Calculated properties

- reaction Cu(CH3)* + H* → Cu* + CH4* on Al-terminated θ-CuAl2(001): harmonic transition-state theory on RPBE//rev-vdW-DF2 (remark: the saddle is only one stage's, and another may be higher; a lower minimum lies just before the saddle; DFT didn't follow the whole path) log10 of the forward rate constant in s⁻¹ (200 °C, per site at unit coverages) 4.3, log10 of the forward rate constant in s⁻¹ (300 °C, per site at unit coverages) 5.7, log10 of the forward rate constant in s⁻¹ (400 °C, per site at unit coverages) 6.8
- InGaZnO4 (P2/m), vacancy of In next to interstitial H, Ga and Zn ordered in rows, charge -1, spin 1/2, on the In site with 6 O at a mean 2.19 Å, about Cs symmetry, nucleus: Ga with 5 O at 1.87 to 2.17 Å, 4.8 Å from the atom with the most spin, mean of 2 alike: hybrid DFT (HSE06) (remark: the isotropic part lacks core polarization) isotropic ⁶⁹Ga hyperfine coupling a -3.09 MHz, axial ⁶⁹Ga hyperfine coupling b (A∥ = a + 2b) 0.21 MHz
- Si, interstitial N, total magnetic moment 1 μB for q = 0 and 0 μB for q = -1, metastable configuration at q = 0: HISS (remark: such barriers missed their lab check, and real ones can be far lower) Marcus capture barrier (electron capture at charge 0) 0.75 eV, Marcus capture barrier (hole capture at charge -1) 0.22 eV
- bare W(110) slab, C atom (in C4F3; bonded to 2 C, and to 3 W of the surface) of reacted hexafluorobutadiene (split into 3 × F (on W) and C4F3 (on W)), adsorption density 0.88 nm⁻²: RPBE ΔSCF on r²SCAN+rVV10 geometries (remark: not checked against measurements; other products may be lower) core-level C 1s binding-energy shift (relative to C bonded to 2 C and F in gaseous C4F6, after adding the adsorbate-free surface's work function) -4.99 eV
- pristine TiN(100), reaction RuCp2 → C10H9Ru* + H* (by C-H scission, with the H going to the surface's N; RuCp2 = bis(cyclopentadienyl)ruthenium) at a full inhibitor layer of butanal (bound by butanal → C4H7O* + ½ H2; 5.6 per nm²), 1.78 nm² of surface per supercell: r²SCAN+rVV10 (remark: a spectator ligand has slipped on or left its metal; an unconfirmed saddle; the inhibitors move aside, over an unknown barrier) reacting H-N distance at the transition state 1.18 Å, reacting C-H distance at the transition state 1.53 Å, reacting C-Ti distance at the transition state 2.39 Å
- free-standing TiO₂(100) thin film (rutile, P42/mnm, 3 cation layers), clean slab: HSE06 on r²SCAN+rVV10 geometries (remark: this method missed its lab check; the k-mesh can miss a band edge) ionisation energy (from the bulk band edge, mean of both faces) 8.53 eV
- gaseous Ru(CO)(PH3), name: carbonyl(phosphine)ruthenium: r²SCAN-D4//ωB97X-D3(BJ) (remark: not checked against measurements) anion vertical detachment energy 1.24 eV
- ZnO, Co dopant on a Zn site: hybrid DFT (HSE06) distance from the Co atom to its nearest neighbour, O (charge +1) 1.86 Å, displacement of the Co atom from the lattice site (charge +1) 0.02 Å